- indium gallium aluminum antimonide InGa₄AlSb₆ in Pm, No. 6, Sn dopant on an Al site (SnAl), 1 in 4: r2SCAN meta-GGA (remark: doubtful) substitution energy E_sub 0.95 eV
- indium bismuth selenide In₂Bi₂Se₅ in P3̄m1, No. 164, Pb dopant on an In site (PbIn), 1 in 14: DFT-LDA (remark: doubtful: it includes the strain energy of another functional's geometry) substitution energy E_sub 0.09 eV
- Li₄SSe in P4/mmm, No. 123: DFT (PBEsol) electron effective mass m* 0.38 m₀
- Cd₃Zn₅S₅Se₃ in Pm, No. 6, Bi dopant on a Zn site (BiZn) (site 3 of 5), 1 in 10: HSE06 hybrid DFT calculated widest band gap in the vicinity of the Fermi level 0.956 eV, calculated electronic gap between occupied and empty levels 0.525 eV, net spin magnetic moment per cell 1 Bohr magnetons, maximum local spin moment 0.316 Bohr magnetons